Simulation summary

[PET-OMat-S (machine-learned potential)] Zr₂NiSi₂ (010) (space group C2/m, no. 12), 3.9 Å film: γ_surf = 2.20 J m-2
[HSE06] MgScHf (100) (space group P4/nmm, no. 129), 6.3 Å film (remark: doubtful: it includes the strain energy of another functional's geometry): γ_surf = 1.38 J m-2
[WC] Ag7In3 (space group C2/m), (100) surface, 14.6 Å film (remark: doubtful: it includes the strain energy of another functional's geometry): γ_surf = 1.02 J m-2
[MACE-MPA-0 (machine-learned potential)] SrMg₃La₂ (110) (space group P4/mmm, no. 123), 5.6 Å film: γ_surf = 0.57 J m-2
[PET-MAD-S 1.6 (machine-learned potential)] SrRuPF (100) (space group P4/nmm, no. 129), 6.0 Å film: γ_surf = 1.36 J m-2
[r2SCAN+rVV10] MgPb₂S₃ (001) (space group Immm, no. 71), 12.2 Å film: γ_surf = 0.50 J m-2
[LDA] ordered Mg₀.₅Hg₀.₅I (11-20) (space group R-3m, no. 166), 6.1 Å film (remark: doubtful: it includes the strain energy of another functional's geometry): γ_surf = 0.18 J m-2
[r2SCAN+rVV10] Zr₂Ta₂MoC₅ (010) (space group Imm2, no. 44), 9.0 Å film: γ_surf = 1.80 J m-2
[optB88-vdW] Pb4SnSSe4 (space group C2/m), (010) surface, 8.5 Å film (remark: doubtful: it includes the strain energy of another functional's geometry): γ_surf = 0.48 J m-2
[TPSS] Mg3BN3 (space group P4/mmm), (110) surface, 10.9 Å film (remark: doubtful: it includes the strain energy of another functional's geometry): γ_surf = 0.74 J m-2
[MACE-MPA-0 (machine-learned potential)] Na5Cl4Br (space group C2/m), (010) surface, 4.0 Å film: γ_surf = 0.29 J m-2
[PBEsol] RuFeIr4 (space group Pmmm), (110) surface, 4.4 Å film: γ_surf = 2.61 J m-2
[MACE-MPA-0 (machine-learned potential)] Na₂CdTiO₄ (100) (space group I-4, no. 82), 5.1 Å film: γ_surf = 0.67 J m-2
[LDA] La₃Bi₇ (010) (space group Cmmm, no. 65), 13.1 Å film (remark: doubtful: it includes the strain energy of another functional's geometry): γ_surf = 0.63 J m-2
[PET-MAD-S 1.6 (machine-learned potential)] SrMg₂Pt (001) (space group Cmcm, no. 63), 4.1 Å film: γ_surf = 0.74 J m-2
[r2SCAN] CuTeSe (001) (space group P2₁3, no. 198), 12.6 Å film: γ_surf = 0.18 J m-2
[SOGGA] Au₃InSb₂ (110) (space group I4/mmm, no. 139), 8.4 Å film (remark: doubtful: it includes the strain energy of another functional's geometry): γ_surf = 0.52 J m-2
[HISS] Au₂SnBi (11-20) (space group P-6m2, no. 187), 4.5 Å film (remark: doubtful: it includes the strain energy of another functional's geometry): γ_surf = 0.50 J m-2
[PBEsol] ordered Mg₀.₅Cd₀.₅Se (010) (space group Cm, no. 8), 10.6 Å film: γ_surf = 0.42 J m-2
[PBEsol] CdGaSbSe (11-20) (space group R3m, no. 160), 15.1 Å film: γ_surf = 0.42 J m-2
[r2SCAN] Y4InSnC2 (space group P-6m2), (11-20) surface, 8.9 Å film: γ_surf = 1.19 J m-2
[r2SCAN] RuPtNiAl₃ (110) (space group P4mm, no. 99), 4.3 Å film: γ_surf = 1.89 J m-2
[SG4] Ca₆Zn₅Ga (010) (space group Cmmm, no. 65), 22.9 Å film (remark: doubtful: it includes the strain energy of another functional's geometry): γ_surf = 0.77 J m-2
[PBEsol] HfWSi2C4 (space group P3m1), (11-20) surface, 6.4 Å film: γ_surf = 1.76 J m-2